First-principles data

| formula | space group | case | functional | remark | result |
|---|---|---|---|---|---|
| GaAs (F-43m) with Al on 6.25% of the Ga sites (1.4×10²¹ cm⁻³) | - | periodic array of neutral dopants, at the undoped r2SCAN lattice, no spin-orbit coupling | DFT (r2SCAN) | not checked against measurements | computed band gap Eg of the undoped host 0.925 eV; computed bandgap from the top of the filled bands to the bottom of the empty bands in the doped cell, on the sampled k-mesh 1.023 eV |
| (2×1)-reconstructed Si(100) surface with each dimer atom capped by one Cl | - | C atom (bonded to 2 N, and to Si of the surface) of intact adsorbed 1,3-dimethylimidazol-2-ylidene, coverage 0.85 per nm² | r2SCAN ΔSCF on r2SCAN+rVV10 geometries | a bond of the surface opens; less sure, as electrons probably drifted into a level that the hole pulls down | C 1s core ionization energy (relative to the vacuum level of the surface with no adsorbate, calibrated using one experimental peak) 292.12 eV |
| indium gallium oxide (amorphous, 3 In per 1 Ga) | - | In atom (with a share of the trapped electrons; neighbours O at 2.13, 2.21, 2.29 and 2.49 Å; nearest metal In at 2.88 Å; 2.21 Å from the defect) at an O vacancy (charge 0; the missing O was bonded to 3 In and 1 Ga; nearest metals In at 1.9 Å, In at 2.2 Å, In at 2.5 Å, Ga at 3.1 Å and Ga at 3.5 Å) | DFT (r2SCAN) | a learned potential made the glass; it may ionize in a larger cell; includes a lasting rearrangement of the glass | gain ΔNs in sphere-integrated s-state occupation, referenced to the same atom in the defect-free system 0.16 |
| reaction [Ge(H2PO4)(OH)3(H2O)] + H3PO4 ⇌ [Ge(H2PO4)2(OH)2(H2O)] + H2O in aqueous solution | - | ligand, in any protonation state: phosphate | DLPNO-CCSD(T)/CBS//B3LYP-D4 plus ωB97M-V/SMD solvation with no outer waters | not checked against measurements, and ωB97M-V/SMD's mean absolute error on binding constants is 8.1 log units | logarithm of the equilibrium constant (log_10 K) at 25 °C 0.3 |
| Pd2Si | P-62m | free-standing 0.45 nm diameter [0001] nanowire, 4 atoms per repeat, as Pd2Si2, 300 K, current along the wire | PBEsol + non-self-consistent spin-orbit coupling on rescaled r2SCAN geometries | not checked against measurements; partly reconstructed from the ideal cut; gapped, so only thermal carriers conduct and the value is very unsure | ballistic conductance 0.0013 G₀; ballistic conductance per unit cross-sectional area 0.0006 ×10¹⁵ S/m²; ratio of ballistic conductance per cross-sectional area to that of the bulk 0.0013; fraction of bulk conductivity at the same constant scattering time 0.0002 |
| YF3(010) | - | reaction Y* + 3 F* + 3 Hhfac(g) → Y vacancy + Y(hfac)3(g) + 3 HF(g) at a top Y atom (originally bonded to 8 F), 1.66 nm² cell | r2SCAN+rVV10 | this method missed its lab check on which materials etch | overall reaction energy per atom removed 4.73 eV |
| AlH(Me-amd)/Cu(111) | - | Me-amd: N,N'-dimethylacetamidinate | optB88-vdW//rev-vdW-DF2 | the same calculation in rev-vdW-DF2 missed its lab check | E_f (vs. Al(s), CH4(g), NH3(g), H2(g)) 2.16 eV |
| isolated slab with 6 metal-atom layers built from bulk P21/c Hf0.5Zr0.5O2 in the (010) orientation | - | Hf and Zr in alternate planes, with 3 H2O taken up on each face per 27 Å² cell | r2SCAN+rVV10 | not checked against measurements; some molecules are loosely bound and turn easily; sensitive to the arrangement of H | mean Bader charge of H2O bound to no cations (at the face with the lower vacuum level) -0.01 e |
| bixbyite In2O3 | Ia-3 | C on O's site, charge +4, C relaxed off the site, like an interstitial beside a vacancy, no free-carrier scattering | PBEsol (partly with r2SCAN force constants) + T-matrix and Boltzmann transport | the same calculation in r2SCAN missed its lab check on dopants that give free carriers; the defect's scattering is probably a little low; the change in the bonds probably reaches beyond the atoms calculated; rough, as an atom is too loosely held to be harmonic | κL at 300 K with 1 × 10¹⁷ defects/cm³ 12.8 W/m-K; lattice component of the thermal conductivity at 300 K with 1 × 10¹⁸ defects per cm³ 12.7 W/m-K; κph (T = 300 K, n_def = 1 × 10¹⁹ cm⁻³) 11.9 W/m-K; lattice contribution to the thermal conductivity at 300 K with 1 × 10²⁰ defects per cm³ 8.31 W/m-K |
| a free-standing (110) film of 8 cation layers cut from zinc blende (F-43m) AlN | - | indexed on a 4.4 × 4.4 × 4.4 Å cell, bare | one-shot HSE06 on r2SCAN+rVV10 orbitals and geometries | not checked against measurements; the k-mesh can miss a band edge | average bulk-based EA of the two surfaces 2.57 eV |
| OH-terminated α-Al2O3(0001) with 15.3 bridging OH nm⁻² | - | band of the symmetric Si-Cl stretch of Cl bonded to Si (mixed with the motion of the slab's own bonds; skeletal bend at Si bonded to three Cl and O; one mode per cell) at the reacting site after the step O-H* + SiCl4 → O-SiCl3* + HCl, 1.4 nm² cell | DFT (PBEsol) | not checked against measurements; the product may have lower forms; less sure, as it couples to atoms that were held | infrared band strength per cell for out-of-plane polarisation 29 km/mol |
| F(ads) on Ir(111) predosed with F to 7.8 atoms per nm² | - | 1.03 nm² cell | rev-vdW-DF2 | this method missed its lab check on clean surfaces | adsorption energy (negative values indicate binding) -3.51 eV; ΔΔE_ads vs. clean surface (positive = weaker binding) 0.13 eV |
| solid In(Me)3 | - | molecular crystal, space group P42/n, 8 formula units per primitive cell | rev-vdW-DF2 | the crystal has an imaginary mode | crystal density 2.010 g cm⁻³; lattice constant a 12.924 Å; lattice constant c 6.328 Å; lowest Γ-point optical phonon wavenumber 9 1/cm |
| wurtzite GaN | P63mc | Ga on N's site, net spin 1 μB at charge +3 and 2 μB at charge +2, in a metastable form at charge +2 | HISS + one-dimensional multiphonon theory with HSE06 coupling | one charge is never the lowest (negative U); one vibration describes it poorly; from an extrapolated curve; other routes probably dominate; depends on where the coupling is taken; such values missed their lab check badly, and real capture can be far faster | σn(T = 300 K) for direct multiphonon capture of an electron at a defect of charge +3 2.4e-22 cm² |
| the gas-phase dissociation ZnCp → Zn + Cp | - | - | CCSD(T)//ωB97X-D3(BJ) | not checked against measurements | BDE at 0 K 0.94 eV |
| amorphous InGaZnO4 of low density (5.53 g/cm³) | - | Ga atom (bonded to 4 O; to 5 O without the defect; 3.08 Å from the defect) at an O vacancy holding one H (charge -1; as H on metal; the missing O was bonded to 2 In and 1 Ga; nearest metals In at 1.4 Å, In at 2.1 Å, Ga at 2.7 Å, Ga at 3.2 Å and Zn at 3.2 Å) | DFT (r2SCAN) | not checked against measurements; a learned potential made the glass; it may ionize in a larger cell; metals trap two of the electrons, and in HSE06 such forms are almost never as stable as charge +1; without the cell's charged background, about 0.2 eV higher per unit of positive charge; with the core hole its sign may differ | initial-state Ga 1s binding energy relative to the average for gallium in the defect-free film -0.59 eV; Ga 1s binding energy shift without final-state effects, relative to the same atom in the absence of the defect 0.05 eV |